Computed values

Rh (Fm-3m), randomly placed Mg atoms on Rh sites, 5.8 per 100 lattice sites / r²SCAN on PBEsol geometries / approximate relative contribution of rhodium to the PDOS at E_F 100 % / approximate relative contribution of magnesium to the PDOS at E_F 0.0 %
Ti2CN (I41/amd), Cd migration by the interstitial mechanism, an ordered alloy / r2SCAN meta-GGA (remark: not checked against measurements) / migration energy along [100] 1.77 eV / barrier to long-range 3D migration 2.12 eV / formation energy of the highest transition state for Cd migration, referenced to bulk Cd 13.84 eV / ΔE (true interstitial − most stable form, on a host atom's site) 0.91 eV / E_m for the direct interstitial mechanism, solute never residing on a host site 0.85 eV
OH⁻ cleavage of the Si–H bond of SiH(NH2)2–H in water, a hydrogen-rich nitride or polysilazane cluster model, 3 further explicit waters, etchant at 1 mol/L, associative path / ωB97M-V/SMD//B3LYP-D4 (remark: this method missed its lab check) / G_rel of the reactant complex (RC) at 25 °C, with the infinitely separated reactants set to zero 33.7 kJ/mol / Gibbs free energy difference ΔG at 25 °C of transition state 1 (Si-O formation accompanied by H transfer) with respect to the sum of the isolated reactants 58.1 kJ/mol / relative Gibbs energy of intermediate 1 (adduct, 25 °C, separated reactants = 0) 24.5 kJ/mol / ΔG‡(TS2) with respect to the separated reactants for Si–H bond scission at 25 °C 50.8 kJ/mol / Gibbs free energy change at 25 °C from the separated reactants to the second intermediate, with the bond broken and a new group bonded to the central atom 12.7 kJ/mol / relative Gibbs energy of the third transition state (hydrogen transfer, 25 °C, separated reactants = 0) 21.3 kJ/mol
hydroxylated anatase TiO2(001) surface (4.7 terminal OH/nm²), Cl atom (bonded to Si, and to Ti of the surface; one of 2 alike) of intact adsorbed SiCl4, coverage 0.78 per nm² / r²SCAN ΔSCF on r²SCAN+rVV10 geometries (remark: its lab check passed, but had no case like this; the real surface's full reconstruction is left out) / E_B(Cl 2p3/2) (adsorbate-free surface E_vac = 0, calibrated to one experimental line) 204.70 eV
an O vacancy with added H near the interface of amorphous Al2O3 on amorphous SiO2, 0.5 Å into the amorphous SiO2 from interface 1 / HISS (remark: one site in one model; the passivant doesn't stay bonded at the defect; includes a wider rearrangement of the stack; an unsure charge correction; its depth differs with its charge; the same calculation in HSE06 missed its lab check) / E_t − E_v (+3/+1), a-Al2O3 2.62 eV
polar Pca2₁ phase of HfO2 with 3.12 cat.% La and 3.12 cat.% V, stress-free, one quasi-random Hf30LaVO64 cell / r2SCAN meta-GGA (remark: not checked against measurements) / calculated band gap (counting any defect levels) 1.99 eV
IrSi (Pnma), Ar trapped at a vacancy of Ir, Ar next to 1 Ir and 5 Si, host Si displaced off the lattice sites / r²SCAN+rVV10 on rescaled r²SCAN geometries (remark: not checked against measurements; the small cell strains the interstitial, raising its energy) / binding energy of interstitial argon to the vacancy excluding ZPE (positive for attraction) 2.32 eV / trapping energy of interstitial argon at the vacancy (positive if trapping is favourable, including r2SCAN zero-point energy) 2.32 eV
reactant complex of the gas-phase abstraction Ir(EtCp)(CO)2 + CH3 → Ir(cyclo[C(CH2CH2)CHCHCHCH])(CO)2 + CH4, doublet / PW6B95-D3(BJ)//ωB97X-D3(BJ) (remark: not checked against measurements) / H − H(separated reactants) at 298 K -6.0 kJ/mol
a-Si:H (10% H, H12Si108 cell), reaction Si-H + CH3OH → Si-OCH3 + H2 of one molecule with one Si-H bond, at one 1.5 Å bond picked for a low transition state, with the attacked Si bonded to H at 1.50, Si at 2.32, Si at 2.36 and Si at 2.37 Å, and the leaving H to 1 Si / rev-vdW-DF2 on r²SCAN+rVV10 geometries (remark: not checked against measurements; a learned potential made the glass; other bonds change too; some cells of the glass have a lower form) / encounter complex energy relative to the infinitely separated molecule and glass -0.27 eV
bare amorphous HfO2, surface Hf atom (bonded to 5 O, and to O of the adsorbate; 1.9 Å below the adsorbate-free surface's top heavy atom) beside reacted MeOH (split into CH3O (on Hf) and H (on O)), coverage 0.84 per nm² / PBEsol ΔSCF on r²SCAN+rVV10 geometries (remark: its lab check passed, but had no case like this; one small patch, and a learned potential made the glass; other products may be lower; less sure for a transition metal in a compound) / XPS chemical shift of Hf 4f7/2 from the substrate component -0.40 eV
a-In–Ga–Zn–O with cation ratio In:Ga:Zn = 1:3:2, Zn atom (bonded to 4 O; 3.55 Å from the defect) at interstitial H (charge -1; as a hydroxyl; nearest metals Ga at 2.4 Å, Zn at 2.5 Å, In at 2.6 Å, Zn at 2.8 Å and Zn at 2.8 Å) / HSE06 on r²SCAN geometries (remark: such values missed their lab check; a learned potential made the glass; metals trap two of the electrons, and in HSE06 such forms are almost never as stable as charge +1) / ⁶⁷Zn quadrupole coupling C_Q (eQV_zz/h) 18.8 MHz
V_O in low-density a-InGaZnO4 (4.75 g/cm³) / HISS (remark: a learned potential made the glass; not checked against measurements) / SD over sites of the lowest one-hop vacancy diffusion barrier, charge state +2 0.35 eV